{"formula": "hexagonal chromium triiodide", "sg": "P6₃/mcm", "xc": "r2SCAN+rVV10", "V/N [A^3/atom]": 35.3}
{"formula": "orthorhombic Be₂W₃B₂", "sg": "Immm", "xc": "r²SCAN", "formation enthalpy [eV per atom]": -0.31}
{"formula": "monoclinic Ca₂SrI₄Br₂", "sg": "C2/m", "case": "temperature: 300", "xc": "Boltzmann equation in PET-MAD, on a structure that the potential relaxed and DFT didn't", "directionally averaged lattice contribution to the thermal conductivity at 300 K (MLFF + BTE) [W m⁻¹ K⁻¹]": 0.74, "maximum directional lattice thermal conductivity κ_lat at T = 300 K (BTE with MLIP force constants) [W m⁻¹ K⁻¹]": 0.78, "lattice contribution to the thermal conductivity at 300 K, minimized over direction (Boltzmann equation, ML interatomic potential) [W m⁻¹ K⁻¹]": 0.70, "κ_L,max/κ_L,min at 300 K (MLIP, BTE)": 1.11, "average isotopically pure lattice thermal conductivity at 300 K (BTE, machine-learning potential) [W m⁻¹ K⁻¹]": 0.74, "avg. phonon linewidth/frequency (300 K, BTE, ML potential) [%]": 3.8}
{"formula": "orthorhombic Cu₃Se₂S", "sg": "Amm2", "xc": "r²SCAN", "lowest intraband plasma frequency over all polarization directions [eV]": 1.56, "highest Drude plasma frequency along any direction [eV]": 3.81, "Fermi velocity (RMS average) [10⁵ m/s]": 4.72, "ρλ product [10⁻¹⁶ Ω m²]": 23.8, "resistivity times electron mean free path along the axis where the product is smallest [10⁻¹⁶ Ω m²]": 16.2, "worst-axis ρλ product [10⁻¹⁶ Ω m²]": 90.8}
{"formula": "Sr2La3N3H4", "sg": "I4/mmm", "xc": "r2SCAN with independent particles and G0W0's gap, at long wavelengths", "independent-particle birefringence Δn in the long-wavelength limit": 0.096, "static refractive index in the independent-particle approximation": 2.60}
{"formula": "YOBr3", "sg": "P21", "xc": "r2SCAN+rVV10", "formation enthalpy [eV per atom]": -1.94}
{"formula": "orthorhombic SnCaI₄", "sg": "Pmm2", "xc": "r²SCAN", "average in-plane electron effective mass (r2SCAN) [m_0]": 0.19}
{"formula": "tetragonal Cu₂BaAs₂", "sg": "I4/mmm", "xc": "r2SCAN+rVV10", "lowest principal plasma energy [eV]": 3.40, "flat-surface absorptance averaged over the solar spectrum [%]": 49, "plasmonic figure of merit −ε′/ε″ at 633 nm": 0.00, "reflectance (633 nm) [%]": 36, "luminous transmittance in daylight (10 nm film) [%]": 60, "633 nm reflectivity contrast between light polarizations [points]": 49}